Computed values

At the rev-vdW-DF2 level, N adlayer on δ-Ni₂Si (100) with Ni termination, indexed with b < a < c (1.05 nm² surface supercell) shows a work function at a coverage of 1.0 per nm² of 5.05 eV, a mean atoms-in-molecules (Bader) net charge per adsorbate at 1.0 per square nanometre of -1.41 e, a work function at a coverage of 3.8 per nm² of 5.32 eV and a mean atoms-in-molecules (Bader) net charge per adsorbate at 3.8 per square nanometre of -1.43 e.
According to RPBE on rescaled PBEsol geometries, a free-standing 0.61 nm diameter [110] nanowire of Co (Fm-3m) (7 atoms per repeat) (remark: this method missed its lab check on elements' work functions) has a Φ of 4.20 eV.
According to r2SCAN+rVV10, a full inhibitor layer of trimethoxy(phenyl)silane (bound by SiPh(OMe)3 → SiC9H13O3* + ½ H2) on bare (110) face of tungsten (supercell area 1.48 nm², surface density 1.3 molecules per nm²) (remark: a molecule has in effect broken) has an electron work function of 3.05 eV.
According to r2SCAN+rVV10, one Cu atom on free-standing pristine graphene, at 4% biaxial tension (where it lands, in a periodic sheet of 72 atoms) has an adatom-side work function of 4.39 eV.
According to rev-vdW-DF2, an adlayer of atomic H on Si/Ti-terminated C54-TiSi2(131) (axes a < b < c) (1.11 nm² cell) has a work function at a coverage of 0.9 per nm² of 4.42 eV, a mean atoms-in-molecules (Bader) net charge per adsorbate at 0.9 per square nanometre of -0.51 e, a work function at a coverage of 2.7 per nm² of 4.35 eV, a mean atoms-in-molecules (Bader) net charge per adsorbate at 2.7 per square nanometre of -0.58 e, a work function at a coverage of 5.4 per nm² of 4.49 eV and a mean atoms-in-molecules (Bader) net charge per adsorbate at 5.4 per square nanometre of -0.58 e.
According to r2SCAN+rVV10, Os grown pseudomorphically on Zr(0001) (3 ML) (remark: the slab's magnetism may be an artefact) has an electron work function of 4.69 eV, a minimum first-layer–substrate Zr distance of 2.72 angstrom, a size of the outermost atomic layer's Hirshfeld spin moment, per atom of 1.54 μ_B and a surface d-band center vs. EF, top layer of -1.66 eV.
According to RPBE on rescaled r2SCAN geometries, a free-standing 0.98 nm diameter [110] nanowire of IrAl (Pm-3m) (24 atoms per repeat, as Al12Ir12) (remark: this method missed its lab check on elements' work functions) has a Φ of 4.39 eV.
At the rev-vdW-DF2 level, single Sb atom on freestanding 1H-NbS₂ monolayer with an S divacancy formed by removing the top and bottom S atoms of one column (adsorption geometry, 46-atom sheet under periodic boundary conditions) shows an adatom-side work function of 5.98 eV.
At the rev-vdW-DF2 level, Br adlayer on the Si-terminated t-WSi₂(112) surface (1.24 nm² surface supercell) (remark: the surface itself rearranges) shows a work function at a coverage of 5.6 per nm² of 5.41 eV, a mean atoms-in-molecules (Bader) net charge per adsorbate at 5.6 per square nanometre of -0.60 e, a work function at a coverage of 6.4 per nm² of 5.37 eV, a mean atoms-in-molecules (Bader) net charge per adsorbate at 6.4 per square nanometre of -0.58 e, a work function at a coverage of 8.0 per nm² of 5.35 eV and a mean atoms-in-molecules (Bader) net charge per adsorbate at 8.0 per square nanometre of -0.57 e.
According to r2SCAN+rVV10, single Ni atom on suspended pristine graphene, 2% biaxial tension applied (adsorption geometry, 72-atom sheet under periodic boundary conditions) has an adatom-side work function of 4.06 eV.
According to rev-vdW-DF2, an adlayer of Me-amd on Ru/Si-terminated CsCl-type RuSi(110) (0.97 nm² cell, Me-amd: N,N'-dimethylacetamidinate) (remark: the surface itself rearranges; at best metastable in rev-vdW-DF2; a forced packing, past saturation) has a work function at a coverage of 5.1 per nm² of 2.72 eV and a mean atoms-in-molecules (Bader) net charge per adsorbate at 5.1 per square nanometre of -0.72 e.
At the r2SCAN+rVV10 level, pseudomorphic Os on Ag(110) (2 monolayers) shows an electron work function of 5.27 eV, a minimum first-layer–substrate Ag distance of 3.06 angstrom, an average Bader charge of the first-layer atoms of -0.07 e, a size of the outermost atomic layer's Hirshfeld spin moment, per atom of 0.29 μ_B and a surface d-band center vs. EF, top layer of -1.31 eV.